transition-state theory on optB88-vdW//r2SCAN+rVV10 gives the reaction O-H* + MoO2Cl2 → O-MoO2Cl* + HCl on aminated m-HfO2(001) slab carrying bridge-bonded NH2 (3.8 nm⁻²) and bridge-bonded OH (3.8 nm⁻²) (A = 1.06 nm², P = 10 Pa) (remark: r2SCAN+rVV10 missed its lab check on sticking probabilities; a lower path may exist; the adsorbed product is no minimum; the products lie above the transition state; the saddle may be that of another motion; the slab has a lower form; with estimated vibrations) a log10 of the site-normalised net rate (s⁻¹) at 150 °C, parallel reactions not considered of 1.4, a log10 of the site-normalised net rate (s⁻¹) at 250 °C, parallel reactions not considered of 3.5, a log10 of the site-normalised net rate (s⁻¹) at 350 °C, parallel reactions not considered of 3.8 and a log10 of the site-normalised net rate (s⁻¹) at 450 °C, parallel reactions not considered of 3.3.
optB88-vdW//r2SCAN+rVV10 predicts that the reaction [C6H5N]H* + NiCp2 → [C6H5N]Ni(C5H5)* + CpH (NiCp2 = bis(cyclopentadienyl)nickel) at a full inhibitor layer of aniline (bound by aniline → C6H6N* + ½ H2; 4.5 per nm²), less one molecule per cell, on bare TiN(100) (1.78 nm² cell) (remark: not checked against measurements) has a reaction energy including product desorption, relative to the separated reactants of 0.29 eV.
r2SCAN+rVV10 predicts that the reaction MoO2(acac)2 → C10H13MoO6* + H* (by C-H scission; MoO2(acac)2 = bis(acetylacetonato)dioxomolybdenum) at a full inhibitor layer of (dimethylamino)trimethylsilane (bound by SiMe3(NMe2) → SiC5H14N* + ½ H2; 2.0 per nm²), less one molecule per cell, on pristine W(110) (1.48 nm² of surface per supercell) (remark: not checked against measurements) has an E_TS − E(separated reactants) of -5.33 eV, an activation barrier relative to the adsorbed state of 0.27 eV, a change in transition-state energy due to the inhibitor (inhibited − uninhibited, most favorable site on each) of 0.98 eV and an adsorbed-product state energy with respect to the isolated reactants of -6.30 eV.
transition-state theory on rev-vdW-DF2//r2SCAN+rVV10 predicts that the reaction [C8H17O3P]H* + RuO4 → [C8H17O3P]ORuO2(OH)* at a full inhibitor layer of octylphosphonic acid (bound by OctPO3H2 → PC8H18O3* + ½ H2; 5.7 per nm²) on pristine Ru(0001) (A = 1.57 nm², P = 10 Pa) (remark: not checked against measurements; with estimated vibrations) has a log10 of the site-normalised net rate (s⁻¹) at 150 °C, parallel reactions not considered of -8.2, a log10 of the site-normalised net rate (s⁻¹) at 250 °C, parallel reactions not considered of -6.8 and a log10 of the site-normalised net rate (s⁻¹) at 350 °C, parallel reactions not considered of -5.8.
transition-state theory on r2SCAN+rVV10 gives the reaction [C6H6O3P]* + Ru(tmm)(CO)3 → [C6H6O3P]Ru(tmm)(CO)2* + CO (Ru(tmm)(CO)3 = tricarbonyl(trimethylenemethane)ruthenium) at a full inhibitor layer of phenylphosphonic acid (bound by PhPO3H2 + OH* → PC6H6O3* + H2O; 3.4 per nm²), less one molecule per cell, on amorphous SiO2 with 4.1 OH/nm² (A = 1.45 nm², P = 10 Pa) (remark: not checked against measurements; an unconfirmed saddle; one patch of a glass that a learned potential made; the slab has a lower form; with estimated vibrations) an Arrhenius activation energy referenced to the adsorbed state at 250 °C of 1.70 eV, a log10 of the prefactor of the reaction from the adsorbed state in s⁻¹ at 250 °C of 13.2, a log10 of the first-order rate constant for reaction of the adsorbed species, in s⁻¹, at 250 °C of -3.2, a log10 of the reverse rate constant in s⁻¹ at 250 °C of 8.9 and a log10 of the reaction probability at 250 °C of -14.0.
r2SCAN+rVV10 predicts that the reaction Ru(tmm)(CO)3 → Ru(tmm)(CO)2* + CO* (Ru(tmm)(CO)3 = tricarbonyl(trimethylenemethane)ruthenium) on pristine Cu(100) (1.01 nm² of surface per supercell) has a partial charge of the reacting Cu atom at the transition state from Bader analysis of 0.16 e, a partial charge of the reacting Ru atom at the transition state from Bader analysis of 0.58 e and a partial charge of the reacting C atom at the transition state from Bader analysis of 0.80 e.